harmonic transition-state theory on optB88-vdW//rev-vdW-DF2 predicts that the decomposition of SiH<sub>3</sub>Cl* to SiH<sub>3</sub>* + Cl* over silicon-terminated Mo<sub>3</sub>Si(110) with preadsorbed bromine (7.4 atoms/nm²) (1.35 nm² cell) (remark: the same calculation in rev-vdW-DF2 missed its lab check on clean surfaces' barriers; the layer rearranges into a higher form than its reference, and a lower one may exist) has a log10 k<sub>fwd</sub> (s⁻¹) at 200 °C of -4.8, a log10 k<sub>fwd</sub> (s⁻¹) at 300 °C of -2.2, a log10 k<sub>fwd</sub> (s⁻¹) at 400 °C of -0.4 and a log10 of the probability of reaction per impinging gas molecule at 300 °C, provided the layer does not block it of -14.4.
r2SCAN + transition-state theory with a kT/h prefactor predicts that an O vacancy near the interface of orthorhombic HfO<sub>2</sub>(100) on amorphous SiO<sub>2</sub> (0.3 Å into the orthorhombic HfO2 from interface 1, total charge 0, reaction: the O vacancy + H2 → 2 H on its cations) (remark: one path at one site in one model; the bonds that change differ from those named; not checked against measurements) has a log10 k<sub>f</sub> (k<sub>f</sub> in s⁻¹, ZPE-corrected) at 125 °C of -4.1, a log10 k<sub>f</sub> (k<sub>f</sub> in s⁻¹, ZPE-corrected) at 400 °C of 3.1, a log10(k<sub>reverse</sub> [s⁻¹]) at 125 °C, incl. ZPE of -9.1 and a log10(k<sub>reverse</sub> [s⁻¹]) at 400 °C, incl. ZPE of 0.1.
HSE06 hybrid DFT gives Cu_In point defect close to the interface of amorphous HfO<sub>2</sub> on amorphous In<sub>3</sub>GaZn<sub>2</sub>O<sub>8</sub> (0.6 Å into the amorphous In3GaZn2O8 from interface 2, at a site bonded to 6 O) (remark: one site in one model; includes a wider rearrangement of the stack; involves a charge at which the stack's own anions bond to each other; not converged with the cell's size; includes rebonding) a configuration coordinate displacement ΔQ for the +1/0 transition of 23.4 amu^½ Å.
HSE06 hybrid DFT predicts that O interstitial near the amorphous Al<sub>2</sub>O<sub>3</sub>/amorphous InGa<sub>3</sub>Zn<sub>2</sub>O<sub>8</sub> interface (2.2 Å into the amorphous InGa3Zn2O8 from interface 1, bonded to 1 Al + 1 In + 1 Zn at charge +2, bonded to 2 Al + 1 Ga + 1 Zn at charge -2) (remark: one site in one model; includes a wider rearrangement of the stack; the defect moves or rebonds away from this site; not converged with the cell's size; this method missed its lab check; includes rebonding) has a configuration coordinate displacement ΔQ for the +2/0 transition of 26.3 amu^½ Å.
r2SCAN meta-GGA gives an O atom (bonded to 1 In, 1 Ga and 1 Zn; 2.71 Å from the defect) at interstitial H (charge -1; as H on metal; nearest metals In at 1.9 Å, In at 2.0 Å, Ga at 2.7 Å, In at 3.1 Å and Zn at 3.2 Å) in amorphous In-Ga-Zn oxide (In:Ga:Zn = 2:3:1) (remark: not checked against measurements; a learned potential made the glass; usually not the lowest form at this charge; includes a lasting rearrangement of the glass; without the cell's charged background, about 0.2 eV higher per unit of positive charge; with the core hole its sign may differ) an initial-state contribution to the O 1s binding energy shift from the average over O atoms in the defect-free film of -0.35 eV and a defect-induced initial-state shift in the O 1s binding energy of the same atom of -0.18 eV.
RPBE ΔSCF on r2SCAN+rVV10 geometries predicts that a surface Ta atom (bonded to 10 Ta, and to Cl and Hf of the adsorbate; 0.1 Å above the adsorbate-free surface's top heavy atom) beside the adsorbed product of the step HfCl4 → HfCl3* + Cl* on clean (110) surface of tantalum (coverage 0.81 per nm²) (remark: its lab check passed, but had no case like this; the product may have lower forms) has a Ta 4f7/2 core-level binding energy (CLBE, Fermi-level reference, aligned to one measured peak) of 22.04 eV and a Ta 4f7/2 binding energy shift relative to the substrate peak of 0.47 eV.
r2SCAN+rVV10 gives a single Ta adatom at a close-packed step on vicinal Pt(100) (remark: the adatom is metastable, as it's lower once it enters or rearranges the surface) an energy change on moving from the terrace to the foot of the step of -0.512 eV.
PBE0-D3(BJ)//ωB97X-D3(BJ) predicts that the gas-phase reaction Si(NH<sub>2</sub>)(OCH<sub>3</sub>)<sub>3</sub> + NH<sub>3</sub> → Si(NH<sub>2</sub>)<sub>2</sub>(OCH<sub>3</sub>)<sub>2</sub> + CH<sub>3</sub>OH (remark: the same calculation in ωB97M-V missed its lab check on activation energies) has an activation enthalpy at 298 K relative to the separated reactants on the singlet surface of 93.6 kJ mol⁻¹.
DFT (PBEsol) predicts that a single adsorbed titanium atom on (110)-oriented molybdenum strained 1.5% in biaxial tension (remark: the same calculation in r2SCAN+rVV10 missed its lab check on metal adatoms) has a ΔE<sub>ads</sub> from the free atom (negative = exothermic) of -5.637 eV.
HSE06 on r2SCAN+rVV10 geometries predicts that an unsupported 3-cation-layer Hf<sub>0.5</sub>Zr<sub>0.5</sub>O<sub>2</sub> (100) slab cleaved from the tetragonal P42/nmc phase (indexed on a 3.6 × 3.6 × 5.2 Å cell, Hf and Zr in alternate planes, bare) (remark: not checked against measurements; the film left that phase as it relaxed, and what it became depends on the search) has a magnitude of the vacuum potential step across the slab of 0.47 eV.
PBEsol on r2SCAN geometries predicts that the recoil ejection of O from the surface of initially bare Ru(10-10), then modified (added O: 8.7 per nm²) (kick along the outward normal to the O atom, which has 3 O-Ru bonds to the surface and is outermost, 0.92 nm² cell at 0 K) (remark: the same calculation in r2SCAN missed its lab check on differences between elements' cohesive energies) has an unrelaxed removal energy of neutral O (all atoms fixed) of 6.15 eV.
transition-state theory with Eckart tunneling on PBE0-D3(BJ)//ωB97X-D3(BJ) (ωB97X-V for some structures) gives the gas-phase reaction W(CH<sub>3</sub>O)Cl<sub>5</sub> + CH<sub>3</sub>OH → W(CH<sub>3</sub>O)<sub>2</sub>Cl<sub>4</sub> + HCl (remark: the same calculation in ωB97M-V missed its lab check on rates; part of the path wasn't followed, so the barrier may be higher) a log₁₀[k<sub>∞</sub>(100 °C)/(cm³ molec⁻¹ s⁻¹)] of -24.3, a log₁₀[k<sub>∞</sub>(200 °C)/(cm³ molec⁻¹ s⁻¹)] of -22.4, a log₁₀[k<sub>∞</sub>(300 °C)/(cm³ molec⁻¹ s⁻¹)] of -21.1 and a log₁₀[k<sub>∞</sub>(400 °C)/(cm³ molec⁻¹ s⁻¹)] of -20.2.
r2SCAN meta-GGA gives an O atom (bonded to 2 In and 3 Zn; 2.84 Å from the defect) at an O vacancy (charge +2; the missing O was bonded to 2 In and 2 Zn; nearest metals In at 2.4 Å, Zn at 2.5 Å, Zn at 2.7 Å, In at 2.8 Å and Zn at 2.9 Å) in amorphous In-Zn mixed oxide with a molar In-to-Zn ratio of 1:2 (remark: not checked against measurements; a learned potential made the glass; includes a lasting rearrangement of the glass; without the cell's charged background, about 0.2 eV higher per unit of positive charge; with the core hole its sign may differ) an initial-state contribution to the O 1s binding energy shift from the average over O atoms in the defect-free film of 0.31 eV and a defect-induced initial-state shift in the O 1s binding energy of the same atom of -0.05 eV.
RPBE//r2SCAN+rVV10 gives the reaction O-H* + O-InEt2* → (O)2InEt* + C2H6 (later ligand exchange; following O-H* + InEt3 → O-InEt2* + C2H6; the grafted In is bonded to one O and one OH of the surface) on amorphous SiO<sub>2</sub> with a surface OH density of 4.1 nm⁻² (1.45 nm² cell) (remark: not checked against measurements; one patch of a glass that a learned potential made) an energy of reaction including desorption of the gaseous product of -0.38 eV, a reaction energy to the separated products, at the best site found of -0.50 eV, an energy change to the adsorbed products, before desorption of -0.28 eV and a volatile by-product desorption energy of -0.10 eV.
PBEsol + non-self-consistent spin-orbit coupling on rescaled r2SCAN geometries gives a freestanding 0.8-nm-diameter nanowire oriented along the [110] direction of cubic Os-Al compound OsAl (Pm-3m, No. 221) (16 atoms per repeat, as Al8Os8, 300 K, current along the wire) (remark: not checked against measurements; partly reconstructed from the ideal cut; functionals differ widely on its moments; its moments gain little, and may vanish with more k-points; run without spin, though it may be magnetic) a ballistic electrical conductance for a chemical potential shift of -0.2 eV of 4.09 G₀, a ballistic electrical conductance for a chemical potential shift of -0.1 eV of 4.55 G₀, a ballistic electrical conductance for a chemical potential shift of +0.1 eV of 3.66 G₀ and a ballistic electrical conductance for a chemical potential shift of +0.2 eV of 3.05 G₀.
r2SCAN molecular dynamics gives the recoil ejection of NH from the surface of AlN(10-10) terminated by one OH per surface Al atom and one H per surface N atom (kick along the outward normal to the group NH as a whole, which has 3 N-Al bonds to the surface and whose N lies 2.25 Å below the highest atom, 0.93 nm² cell at 0 K, one trajectory after a recoil of 10.84 eV) a maximum substrate atom displacement at the moment of NH escape of 1.47 Å.
HSE06 on r2SCAN geometries gives a Ga atom (bonded to 5 O; 3.12 Å from the defect) at an O vacancy holding two H (charge 0; as two H on metals; the missing O was bonded to 2 Ga and 1 Zn; nearest metals Ga at 1.7 Å, Ga at 1.9 Å, Zn at 2.0 Å, Zn at 3.0 Å and Ga at 3.1 Å) in amorphous Ga-Zn mixed oxide with a molar Ga-to-Zn ratio of 2:1 (remark: such values missed their lab check; a learned potential made the glass) a ⁷¹Ga quadrupolar coupling constant C_Q of 20.6 MHz.
LAK on r2SCAN geometries predicts that an O atom (bonded to 3 In and 1 Ga; 3.17 Å from the defect) at an O vacancy holding two H (charge 0; as two H on metals; the missing O was bonded to 2 In and 2 Ga; nearest metals In at 1.9 Å, Ga at 2.1 Å, In at 2.1 Å, Ga at 2.9 Å and Ga at 3.4 Å) in amorphous In-Ga oxide (In:Ga = 2:1) (remark: such values missed their lab check; a learned potential made the glass; includes a lasting rearrangement of the glass) has a ¹⁷O C_Q of 2.98 MHz.
rev-vdW-DF2 predicts that AlH(acac) adsorbed on Al/Cu-terminated η2-CuAl(001) (axes b < c < a) (acac: acetylacetonate) (remark: this method missed its lab check) has a formation energy taking Al(s), CH<sub>4</sub>(g), H<sub>2</sub>O(g) and H<sub>2</sub>(g) as the reference states of 1.80 eV.
rev-vdW-DF2 predicts that NiCp(NO) adsorbed on Al/Ni-terminated NiAl(110) precovered with 22.4 Ni per nm² (0.94 nm² cell) (remark: the surface itself rearranges; the layer rearranges into a higher form than its reference, and a lower one may exist; an adsorbed state may be short-lived) has a shortest adsorbate-surface Ni-Ni bond length of 2.39 Å, a d(C_ads–Ni_surf), shortest of 1.98 Å, a d(N_ads–Ni_surf), shortest of 1.75 Å, a d<sub>max</sub>(Ni-C) within the adsorbate of 2.17 Å, a maximum C-C bond length within the adsorbate of 1.47 Å and an intramolecular Ni–N bond length of the adsorbed species of 1.80 Å.
rev-vdW-DF2 gives the band of the Hf-O stretch of O bonded to Hf and Si (mixed with the Si-O stretch of O bonded to Hf and Si; motion of the slab's own bonds; one mode per cell) at the reacting site after the step O-H* + HfCl4 → O-HfCl3* + HCl on Si<sub>0.5</sub>Ge<sub>0.5</sub>(100) surface with OH on the dimer Si and H on the dimer Ge, in a zigzag pattern along each row (1.2 nm² cell) (remark: one random arrangement of the alloy; the product may have lower forms) a mean length of the bonds involved in the stretch of 1.891 Å.
BEEF-vdW on rescaled rev-vdW-DF2 geometries predicts that a layer of atomic O on the TiN(100) surface (9.8 O atoms/nm²) (remark: the same calculation in rev-vdW-DF2 missed its lab check on pure metals; metastable, as a structure with a displaced host atom lies over 1 eV lower) has a layer adsorption energy per O atom, referenced to H<sub>2</sub>O(g) minus H<sub>2</sub>(g), exothermic negative of 0.42 eV.
PBEsol on rescaled r2SCAN geometries predicts that cubic Nb-Al compound Nb<sub>3</sub>Al (Pm-3n, No. 223) (remark: not checked against measurements) has a bulk Sharvin conductance per unit area in the [001] direction at room temperature of 0.967 ×10¹⁵ S/m².
r2SCAN+rVV10//rev-vdW-DF2 gives the reaction ZrHI3* + H* → ZrI3* + H2* on Al-terminated D023-ZrAl3(110) (remark: the same calculation in rev-vdW-DF2 missed its lab check; the saddle is only one stage's, and another may be higher; a lower path, on which other bonds change too, may exist; DFT didn't follow the whole path) an activation energy E<sub>a</sub> (reference: reactants adsorbed separately) of 1.22 eV.